First-principles data

Formula; Case; Functional; Remark; Log10 of the rate constant in cm³ molecule⁻¹ s⁻¹ (100 °C, high-pressure limit); Log10 of the rate constant in cm³ molecule⁻¹ s⁻¹ (200 °C, high-pressure limit); Log10 of the rate constant in cm³ molecule⁻¹ s⁻¹ (300 °C, high-pressure limit); Log10 of the rate constant in cm³ molecule⁻¹ s⁻¹ (400 °C, high-pressure limit)
gas-phase reaction NH3 + SiCl(OSiH3)3 → HCl + Si(NH2)(OSiH3)3; "second reactant: a molecular model of a chloride; surface modeled: silica"; transition-state theory with Eckart tunneling on PBE0-D3(BJ)//ωB97X-D3(BJ); not checked against measurements; -19.7; -18.6; -17.8; -17.2
the gas-phase ligand exchange TaF5 + BBr3 → TaBrF4 + BBr2F; -; transition-state theory with Eckart tunneling on CCSD(T)//ωB97X-D3(BJ); "not checked against measurements; part of the path wasn't followed, so the barrier may be higher; overstated, as the saddle lies below the reactants; its basis overbinds saddles with such heavy atoms, so the barrier is probably too low"; -13.6; -13.8; -14.0; -14.1
the gas-phase addition Mo((CH3)3CN)2(N(CH3)2)2 + CH3OH → Mo((CH3)3CNH)((CH3)3CN)(N(CH3)2)2(CH3O); -; transition-state theory with Eckart tunneling on r2SCAN-D4//ωB97X-D3(BJ); "not checked against measurements; may be far slower at low pressure"; -20.4; -19.5; -18.8; -18.3
insertion reaction SiH2Cl2 + GeH2 → GeH2ClSiH2Cl in the gas phase; -; transition-state theory with Eckart tunneling on r2SCAN-D4//ωB97X-D3(BJ); "the same calculation in ωB97M-V missed its lab check on rates; may be far slower at low pressure"; -12.2; -12.4; -12.6; -12.7